DFT results

| formula | symmetry | theory | mean distance from the Hg site to its 6 nearest neighbours [Å] |
|---|---|---|---|
| PbHgBr$_{2}$I$_{2}$ | C2/m, no. 12 | r²SCAN+D3(BJ) | 2.983 |
| HgPb$_{3}$Sn$_{2}$Te$_{6}$ | C2/m, no. 12 | r2SCAN meta-GGA | 3.150 |